r²SCAN+rVV10 predicts that one Rh atom on a free-standing InSe monolayer missing one Se atom from its upper face (remark: not checked against measurements) has an energy barrier for passing through the monolayer from its lowest-energy site of 3.26 eV.
RPBE ΔSCF on r²SCAN+rVV10 geometries gives an Al atom (in AlCl3; bonded to 3 Cl, and to 2 Si and 2 Ti of the surface) of reacted AlCl3 (inserted into a surface bond) on bare TiSi2 (001) substrate (C54 phase) (coverage 0.64 per nm²) (remark: not checked against measurements; the thin slab distorts; the surface is metastable, as it has a lower form; other products may be lower) an Al 2p3/2 binding energy shift relative to Al bonded to 3 Cl in gas-phase AlCl3, with the work function of the adsorbate-free surface added of -4.37 eV.
r²SCAN+rVV10 predicts that Ca-doped tetragonal (P42/nmc) HfO2 with Ca on 6.25% of cation sites and compensating vacancies on 3.12% of O sites (clamped to the polar phase's (001) plane at +2% biaxial strain, in its own lowest orientation, one quasi-random Hf30Ca2O62 cell) (remark: the tetragonal cell is distorted, and is tetragonal only on average) has a Bader charge of Ca (average) of 1.61 e, a Bader charge of Hf (average) of 2.73 e and a Bader charge of O (average) of -1.37 e.
LAK on r²SCAN geometries predicts that an O atom (bonded to 1 Ga and 2 Zn; 3.07 Å from the defect) at an O vacancy holding one H (charge +1; as H on metal; the missing O was bonded to 2 Ga and 2 Zn; nearest metals Ga at 1.8 Å, Zn at 2.0 Å, Ga at 2.5 Å, Zn at 2.7 Å and Zn at 2.9 Å) in amorphous Ga-Zn mixed oxide with a molar Ga-to-Zn ratio of 1:1 (remark: such values missed their lab check; a learned potential made the glass) has a ¹⁷O quadrupole coupling constant (C_Q) of -3.92 MHz.
harmonic transition-state theory on rev-vdW-DF2 predicts that the reaction BH2Cl* → BH2* + Cl* on Mo(321) (remark: this method missed its lab check on barriers) has a log₁₀ of the forward rate constant k_f (s⁻¹) at 200 °C of 12.8, a log₁₀ of the forward rate constant k_f (s⁻¹) at 300 °C of 12.8, a log₁₀ of the forward rate constant k_f (s⁻¹) at 400 °C of 12.9, a log10 of the backward rate constant in site⁻¹ s⁻¹ at 300 °C and unit coverages of -1.4 and a log10 of the reaction probability per incident gas molecule at 300 °C of 0.0.
PBE0-D3(BJ)//ωB97X-D3(BJ) gives the gas-phase dissociative electron attachment e⁻ + TiCp2Cl2 → TiCp2Cl⁻ + Cl (remark: not checked against measurements) a reaction threshold energy from thermochemistry at 0 K of 2.30 eV.
GGA-PBEsol gives Ce-alloyed polar Pca2₁ HfO2 with Ce on 12.5% of cation sites (stress-free, one quasi-random Hf28Ce4O64 cell, uniform polarization reversal with oxygen crossing the cation planes, through Pbcm) (remark: not checked against measurements) a ferroelectric switching energy barrier of 163.8 meV per formula unit, a relative energy of the reversed state (initial state = 0, dopants not redistributed) of -0.3 meV per formula unit and a c-axis spontaneous polarization, half the polarization change on switching of 71.4 μC cm⁻².
PBEsol on r²SCAN+rVV10 geometries predicts that Li in place of Zn at the 180° domain wall on (11-20) in wurtzite ZnO (the armchair inversion boundary, charge -1, one defect per 116 Å² of wall) (remark: not checked against measurements; uncorrected for its images' field, which can attract the wall) has an E_bind (defect–wall, positive when attractive) of 0.016 eV and a defect energy offset between the two domains, magnitude of 0.001 eV.